Formula & Case & Method & Remark & r(Rh···O) of the scissile bond in the transition structure [Å] & Magnitude of the TS imaginary frequency with the slab atoms held fixed [cm^-1] & net Bader charge of the adsorbate at the transition state [e] & Zero-point energy correction to the forward activation energy [eV] \\
\hline
the reaction Rh(hfac)(CO)2* → Rh(CO)2* + hfac* on Rh(111) precovered with 0.6 hfac per nm² & 1.57 nm² cell, hfac: hexafluoroacetylacetonate & rev-vdW-DF2 & the saddle is mainly another motion than the bond's breaking & 2.37 & 46 & -1.21 & -0.05 \\